At the an independent-particle absorption spectrum (r²SCAN, shifted to HSE06's gap) level, AgNbMoO$_6$ [P-1, No. 2] shows a refractive-index anisotropy at 589 nm of 0.372, a real part of the complex refractive index at 589 nm of 2.41 and a calculated optical absorption edge minus bandgap of 0.27 eV.

At the an independent-particle absorption spectrum (r²SCAN, shifted to HSE06's gap) level, antiferrodistortive SrTiO$_3$ shows a refractive-index anisotropy at 589 nm of 0.001, a real part of the complex refractive index at 589 nm of 2.32 and a calculated optical absorption edge minus bandgap of 0.34 eV. In the lab, SrTiO3 (cubic, Pm-3m) shows a refractive index of 2.41 (298 K). In the lab, SrTiO3 (phase not stated) shows a size of the birefringence of 0.001 (single crystal, 99% 18O-substituted, ferroelectric, approximate low-temperature maximum, zero field, rotating analyzer).

According to an independent-particle absorption spectrum (r²SCAN+rVV10, shifted to HSE06's gap), SbAsP$_2$ [Cm, No. 8] has a refractive-index anisotropy at 589 nm of 1.072, a real part of the complex refractive index at 589 nm of 4.46 and a calculated optical absorption edge minus bandgap of 0.02 eV.

According to an independent-particle absorption spectrum (r²SCAN+rVV10, shifted to HSE06's gap), MgGa2Se2S2 [R-3m] has a refractive-index anisotropy at 589 nm of 0.267, a real part of the complex refractive index at 589 nm of 2.59 and a calculated optical absorption edge minus bandgap of 1.32 eV.

According to an independent-particle absorption spectrum (r²SCAN+rVV10, shifted to HSE06's gap), RbZnP [P6$_3$/mmc, No. 194] has a refractive-index anisotropy at 589 nm of 0.970, a real part of the complex refractive index at 589 nm of 2.99 and a calculated optical absorption edge minus bandgap of 0.07 eV.

According to an independent-particle absorption spectrum (r²SCAN, shifted to HSE06's gap), Rb2OTe [P31m] has a refractive-index anisotropy at 589 nm of 0.056, a real part of the complex refractive index at 589 nm of 2.07 and a calculated optical absorption edge minus bandgap of 0.00 eV.

At the an independent-particle absorption spectrum (r²SCAN, shifted to HSE06's gap) level, Sr4Al6O12Te [I-43m] shows a refractive-index anisotropy at 589 nm of 0.000, a real part of the complex refractive index at 589 nm of 1.77 and a calculated optical absorption edge minus bandgap of 0.03 eV.

According to an independent-particle absorption spectrum (r²SCAN+rVV10, shifted to HSE06's gap), Rb₂RhCl₄F [No. 123] has a refractive-index anisotropy at 589 nm of 0.189, a real part of the complex refractive index at 589 nm of 1.78 and a calculated optical absorption edge minus bandgap of 1.32 eV.